DFT (PBEsol) predicts that a sheet of AsP (-0.75% biaxial strain in its plane) has an ionization energy of 4.4 eV.
DFT (PBEsol) gives a sheet of MoSe2 an ionization energy of 5.4 eV.
LAK gives a sheet of BiSbSeTe2 (remark: doubtful) an ionization energy of 5.4 eV.
DFT (PBEsol) predicts that a sheet of Hf2ZrTiS8 has an ionization energy of 6.2 eV.
DFT (PBEsol) predicts that a sheet of WS2 (+2.4% biaxial strain in its plane) has an ionization energy of 5.7 eV.
rev-vdW-DF2 predicts that a sheet of GeSc2SeTe3 (+1% biaxial strain in its plane) (remark: doubtful) has an ionization energy of 4.9 eV.
DFT (PBE) predicts that a sheet of W3S5Te (remark: doubtful) has an ionization energy of 5.0 eV.
rev-vdW-DF2 gives a sheet of WSeTe (+1.2% biaxial strain in its plane) (remark: doubtful) an ionization energy of 5.5 eV.
HSE06@PBE gives a sheet of InGaSe2 (remark: doubtful) an ionization energy of 6.3 eV.
PW91 predicts that a sheet of Hf3Se5Te (+2.4% biaxial strain in its plane) has an ionization energy of 5.5 eV.
optB88-vdW predicts that a sheet of Ga6TeSe2S3 (+1.6% uniaxial strain along a shortest lattice vector, other dimensions held) (remark: doubtful) has an ionization energy of 6.0 eV.
HSE06 hybrid DFT predicts that a sheet of PbO (+3% uniaxial strain in its plane, at right angles to a shortest lattice vector) has an ionization energy of 5.2 eV.
DFT-LDA predicts that a sheet of InI (+0.5% uniaxial strain in its plane, at right angles to a shortest lattice vector) has an ionization energy of 4.8 eV.
LAK predicts that a sheet of WMoS4 has an ionization energy of 6.0 eV.
HSE06 hybrid DFT gives a sheet of GeSb2SeTe3 (-0.5% uniaxial strain along a shortest lattice vector) (remark: doubtful: the k-points may have missed a band edge, or a crossing of bands) an ionization energy of 5.1 eV.
DFT (PBE) gives a sheet of Hf4PtS8TeSe (+1.5% biaxial strain in its plane) an ionization energy of 5.3 eV.
HSE06@PBE gives a sheet of BN (+2% biaxial strain in its plane) an ionization energy of 6.7 eV.
DFT (PBE) gives a sheet of Bi2As2SeS3Te2 (remark: doubtful) an ionization energy of 5.7 eV.
HSE06 hybrid DFT gives a sheet of InSe an ionization energy of 6.4 eV.
DFT (PBE) gives a sheet of ZrSn3S8 (-1.5% uniaxial strain in its plane, at right angles to a shortest lattice vector) an ionization energy of 6.7 eV.
DFT-LDA gives a sheet of Al5InTe3Se3 (+4% biaxial strain in its plane) (remark: doubtful) an ionization energy of 5.4 eV.
HSE06@PBE gives a sheet of GaS (on the lattice of GaSe) an ionization energy of 6.5 eV.
r2SCAN meta-GGA gives a sheet of SnSiCS (remark: doubtful) an ionization energy of 4.3 eV.
MS2 predicts that a sheet of Bi2SeS2 has an ionization energy of 5.2 eV.
DFT (PBE) gives a sheet of W2MoS6 (+2.4% uniaxial strain along a shortest lattice vector) an ionization energy of 5.8 eV.
DFT (PBE) gives a sheet of Pt2Se3S an ionization energy of 5.8 eV.
revPBE predicts that a sheet of HAlO2 has an ionization energy of 5.8 eV.
DFT (PBE) gives a sheet of GeSe (-1% biaxial strain in its plane) (remark: doubtful) an ionization energy of 5.6 eV.
r2SCAN meta-GGA predicts that a sheet of MoSSe (remark: doubtful) has an ionization energy of 5.5 eV.
PBE0@PBE predicts that a sheet of Ge2CO2 (-1.5% biaxial strain in its plane) has an ionization energy of 8.8 eV.
HSE06@PBE gives a sheet of Sb2Te3 (-2% biaxial strain in its plane) an ionization energy of 4.9 eV.
r2SCAN meta-GGA gives a sheet of Pt4Tl2Bi3Cl3 (remark: doubtful) an ionization energy of 5.3 eV.